Computed values

| Compound | Symmetry | Method | Formation energy [eV per atom] |
|---|---|---|---|
| CaIr2Ge2 | I4/mmm | DFT-r2SCAN | -0.74 |
| Ir₆Sn₅B₂ | P6̄2m, no. 189 | DFT-PBE | -0.27 |
| LiSr₂Mg | Pm3̄m, no. 221 | DFT-r2SCAN | -0.02 |
| Hf₅Os₂Ir₄Sn₃ | R3m, no. 160 | DFT-PBE | -0.69 |
| SiH₂BrF | Cmc2₁, no. 36 | rev-vdW-DF2 | -0.97 |
| ordered RuGa₀.₅Al₁.₅ | C2, no. 5 | DFT-r2SCAN | -0.69 |
| (C2H3N)2(Br2) | C2/m | r2SCAN+rVV10 | 0.00 |
| Ce₂Ru₅Si₄ | Fmmm, no. 69 | DFT-r2SCAN | -0.80 |
| Th5B2C2 | P2/m | DFT-r2SCAN | -0.37 |
| Fe₂GeSe₄ | P4̄2m, no. 111 | DFT-r2SCAN | -0.35 |
| Tl2TiF6 | P-3m1 | DFT-r2SCAN | -3.00 |
| CoNi₃Be₄ | P4/mmm, no. 123 | DFT-PBE | -0.46 |
| BeMn₂Si₂O₇ | P4̄2₁m, no. 113 | r2SCAN+U+rVV10 | -2.70 |
| AcPaO₄ | P4/mmm, no. 123 | DFT-r2SCAN | -3.88 |
| Cs₂RuCl₆ | I4/mmm, no. 139 | r2SCAN+rVV10 | -1.62 |
| Rb₂PtS₂ | Immm, no. 71 | DFT-PBE | -0.92 |
| KNb₃O₈ | Pmmn, no. 59 | r2SCAN+rVV10 | -2.87 |
| ZrSb | P6₃/mmc, no. 194 | r2SCAN+rVV10 | -0.80 |
| NbSe₂Br₂ | C2/m, no. 12 | vdW-DF-cx | -0.78 |
| PbZr(BO3)2 | R-3 | DFT-r2SCAN | -2.70 |
| CrSCl | P-31m | r2SCAN+rVV10 | -1.23 |
| Ba3CuPdO5 | Imma | DFT-r2SCAN | -2.00 |
| BaAg₂SnSe₄ | I222, no. 23 | r2SCAN+rVV10 | -0.86 |
| K₃Au₅ | P6̄m2, no. 187 | DFT-r2SCAN | -0.31 |
| CsPbBr₃ | Cmcm, no. 63 | HSEsol | -1.35 |
| K4Mn3O4(OH)2 | C2 | DFT-r2SCAN | -1.56 |
| Pb₃TeI₄ | P3̄m1, no. 164 | r2SCAN+rVV10 | -0.67 |
| MgNiO₃ | C2/m, no. 12 | r2SCAN+U | -1.57 |
| Mn2ZrSn | Fm-3m | r2SCAN+rVV10 | -0.24 |
| SrPbHgWO₆ | R3, no. 146 | DFT-r2SCAN | -1.97 |
| NaGdTi2O6 | Pmn21 | r2SCAN+U | -3.30 |
| Na2MnCl4 | Fd-3m | DFT-PBE | -1.53 |